Calculated properties

According to HSE06-D3(BJ)//r2SCAN+rVV10 with a ωB97M-V cluster correction, the etch step (*O)2SiF2 + HF(g) + H2O(g) → (*O)SiF3 + *OH + H2O(g) (HF breaking the Si-O back bond, with H2O as the proton's relay; once the site has reacted with 2 HF) on dehydroxylated α-quartz SiO₂(0001) with siloxane bridges (1.44 nm² surface cell) (remark: r2SCAN+rVV10 missed its lab check on barriers) has an activation barrier relative to the adsorbed reactants of 0.38 eV, a transition-state energy relative to the separated reactants of -0.41 eV and an E(TS) − E(adsorbed products) of 0.43 eV.
At the r2SCAN+rVV10 level, the etch step (*Ge)GeBr3 → *GeBr + GeBr2(g) (GeBr2 leaving; once the site has reacted with 2 Br2) on Br-Ge(100) surface (2×1, 1 Br on each dimer atom) (1.28 nm² surface cell) (remark: this method missed its lab check on barriers; a state is metallic, and so sensitive to the k-mesh; includes the strain of a crowded layer; other bonds change too; the group first parts from its back bond; the path was followed in a higher electronic state) shows an E_a from an intermediate of 0.70 eV.
According to HSE06-D3(BJ)//r2SCAN+rVV10, the reaction O-H* + ZnEt2 → O-ZnEt* + C2H6 (first ligand exchange) on OH/H-terminated AlN(10-10) (one OH per surface Al, one H per surface N) (0.93 nm² supercell) (remark: r2SCAN+rVV10 missed its lab check on barriers) has an energy barrier relative to the adsorbed reactants of 0.75 eV, a transition-state energy relative to the separated reactants of -0.22 eV, an E(TS) − E(adsorbed products) of 1.55 eV and a maximum rise in energy from any state to a later one on the full reaction and desorption profile of 0.75 eV.
According to r2SCAN+rVV10, the reaction N-H* + SiH3(NEt2) → N-SiH3* + HNEt2 (first ligand exchange) on β-Si3N4(0001) with 6.0 NH2 and 6.0 NH per nm² (1.50 nm² cell) (remark: this method missed its lab check on barriers) has an energy barrier relative to the adsorbed reactants of 1.24 eV, a transition-state energy relative to the separated reactants of 0.70 eV, an E(TS) − E(adsorbed products) of 1.38 eV and a maximum rise in energy from any state to a later one on the full reaction and desorption profile of 1.24 eV.
At the HSE06-D3(BJ)//r2SCAN+rVV10 level, the reaction O-H* + TiF4 → O-TiF3* + HF (first ligand exchange) on hydroxylated anatase TiO2(001), with 4.7 terminal OH per nm² (1.28 nm² cell) (remark: r2SCAN+rVV10 missed its lab check on barriers; the saddle covers only part of the step) shows an activation barrier relative to the adsorbed state of 0.43 eV, a transition-state energy relative to the separated reactants of -0.62 eV, a reverse activation barrier measured from the adsorbed final state of 0.13 eV and a maximum uphill energy along the full pathway through desorption, from any state to any later one of 0.65 eV.
At the r2SCAN+rVV10 level, the reaction (O)2AlMe* + H2O → (O)2Al(OH)* + CH4 (co-reactant's ligand exchange; following O-H* + AlMe3 → O-AlMe2* + CH4 and then O-H* + O-AlMe2* → (O)2AlMe* + CH4; the grafted Al is bonded to two O and one OH of the surface) on hydroxylated α-Al2O3(0001), with 15.3 bridging OH per nm² (1.37 nm² cell) (remark: this method missed its lab check on barriers) shows an activation barrier relative to the adsorbed state of 1.12 eV, a transition-state energy relative to the separated reactants of 0.42 eV and a reverse activation barrier measured from the adsorbed final state of 2.17 eV.
At the r2SCAN+rVV10 level, the ligand transfer O* + BBr3 → O-BBr2* + Br*, which hands Br to a top Hf atom (originally bonded to 6 O) on bare m-HfO₂(-111) surface (1.31 nm² surface cell) (remark: not checked against measurements; a higher saddle may lie on the way) shows an activation barrier relative to the adsorbed state of 0.27 eV.
According to HSE06-D3(BJ)//r2SCAN+rVV10 with a CCSD(T) cluster correction, the etch step (*Si)3Si(OH) + HF(g) + HF(g) → (*Si)3SiF + HF(g) + H2O(g) (HF replacing OH, with a second HF as the proton's relay) on OH-functionalized silicon (111) with a single Si-OH bond at each outermost atom (1.15 nm² surface cell) (remark: r2SCAN+rVV10 missed its lab check on barriers; a higher saddle may lie on the way) has an activation barrier relative to the adsorbed reactants of 1.25 eV, a transition-state energy relative to the separated reactants of -0.18 eV, an E(TS) − E(adsorbed products) of 1.29 eV and a largest forward energy span between any two states of the reaction profile, including desorption of 1.25 eV.
According to r2SCAN+rVV10, the reaction La-O + H2 → La-H + H-O of one molecule with one La-O bond in a-LaAlO₃ (at a representative 2.5 Å La–O bond, with the attacked La coordinated by 8 O, and the leaving O by 1 Al and 3 La at 92°, 98° and 104° to that bond) (remark: barely checked against measurements; a learned potential made the glass; other bonds change too; probably about 0.2 eV too low, to judge by coupled cluster on molecules; the search is unsure in glasses with a metal; includes the molecule's move from another atom, where it may react more easily; leaves out any barrier to the bond's final parting) has a ΔE‡ relative to the molecule's lowest minimum beside the bond of 0.79 eV.
According to rev-vdW-DF2//r2SCAN+rVV10, the reaction O-H* + Ti(NMe2)4 → O-Ti(NMe2)3* + HNMe2 (first ligand exchange) on fully Si–OH terminated 4H-SiC(0001) surface (0.98 nm² surface cell) (remark: r2SCAN+rVV10 missed its lab check on barriers; on the hexagonally stacked one of this polytype's two terraces) has an activation barrier relative to the adsorbed state of 0.17 eV, a transition-state energy relative to the separated reactants of -0.43 eV and a reverse activation barrier measured from the adsorbed final state of 0.14 eV.
At the RPBE//r2SCAN+rVV10 level, the reaction O-H* + InMe2(dmp) → O-InMe(dmp)* + CH4 (first ligand exchange; dmp = 3-dimethylaminopropyl) on hydroxylated wz-ZnO(0001) with 5.6 bridging OH per nm² (1.08 nm² surface cell) (remark: r2SCAN+rVV10 missed its lab check on barriers; the polar slab has an unscreened field) shows an E_a from an intermediate of 1.06 eV, a transition-state energy relative to the separated reactants of 0.83 eV and a reverse activation barrier measured from the adsorbed final state of 1.14 eV.
According to ωB97M-V//r2SCAN+rVV10, the reaction OH* + EtSH → SEt* + H2O (surface group's replacement) on La₂O₃ (0001) (hexagonal, hydroxylated, 10.0 OH/nm²) (1.20 nm² surface cell) (remark: not checked against measurements; a barrierless path may exist; a higher saddle may lie on the way; a lower path may exist; the product isn't quite the equation's; the saddle covers only a later part of the step) has an energy barrier from a local minimum to a saddle point, largest along the path of 0.09 eV and a transition-state energy relative to the separated reactants of -0.68 eV.
According to r2SCAN+rVV10, the reaction Ca-O + H2 → Ca-H + H-O of one molecule with one Ca-O bond in amorphous CaMgSi2O6 (at one 2.33 Å bond picked as typical, with the attacked Ca bonded to 8 O, and the leaving O to 1 Si, 1 Mg and 2 Ca at angles of 84°, 91° and 140° to the bond) (remark: barely checked against measurements; a learned potential made the glass; other bonds change too; probably about 0.2 eV too low, to judge by coupled cluster on molecules; the search is unsure in glasses with a metal; includes the molecule's move from another atom, where it may react more easily) has a ΔE‡ relative to the molecule's lowest minimum beside the bond of 1.50 eV.
According to rev-vdW-DF2 on r2SCAN+rVV10 geometries, the reaction Si-O + HCl → Si-Cl + H-O of one molecule with one Si-O bond in borosilicate glass (BSG) with 4 B atoms per 15 Si atoms (Si₃₀B₈O₇₂ cell) (at the bond with the lowest TS energy found) (remark: barely checked against measurements; the glass is a bond-switching model; probably about 0.2 eV too low, to judge by coupled cluster on molecules) has a ΔE‡ relative to the molecule's lowest minimum beside the bond of 0.96 eV.
According to RPBE//r2SCAN+rVV10, the reaction BCl3(g) + H* → BCl2* + HCl(g) (exchange with a surface group; the two bonds swap partners) at a surface Sn atom next to Ge on H-covered Ge(001)-2×1 (2.56 nm² cell) (remark: not checked against measurements) has an activation barrier relative to the adsorbed state of 1.23 eV, a transition-state energy relative to the separated reactants of 1.58 eV, a reverse activation barrier measured from the adsorbed final state of 0.60 eV and a maximum uphill energy along the full pathway through desorption, from any state to any later one of 1.58 eV.
At the rev-vdW-DF2//r2SCAN+rVV10 level, the ligand transfer F* + Al(CH3)3 → CH3* + AlF(CH3)2, which hands CH3 to a top Mg atom (originally bonded to 5 F; already with 1 CH3 in place of as many F) on (110) MgF₂ (1.58 nm² surface cell) (remark: r2SCAN+rVV10 missed its lab check on barriers; no saddle was found; the barrier may be largely the molecule's release from another site; the product has a lower form) shows an activation barrier relative to the adsorbed state of 3.08 eV.
At the r2SCAN+rVV10 level, the etch step Br2(g) → Br (on 1 O) + Br (on 1 Zr) (Br2 breaking its Br-Br bond) on bare monoclinic ZrO2(-111) (1.33 nm² cell) (remark: not checked against measurements; a lower path may exist) shows an activation barrier relative to the adsorbed reactants of 0.28 eV, a transition-state energy relative to the separated reactants of -0.58 eV and a reverse barrier height of 0.12 eV.
At the RPBE//r2SCAN+rVV10 level, the reaction CoCp(CO)2 → Co(C5H5)(CO)* + CO* (dissociative adsorption) on Pd(111) clean surface (1.05 nm² surface cell) (remark: r2SCAN+rVV10 missed its lab check on barriers; its electronic state is in doubt) shows an activation barrier relative to the adsorbed state of 0.32 eV, a transition-state energy relative to the separated reactants of -0.32 eV and an activation energy of the reverse reaction of 0.89 eV.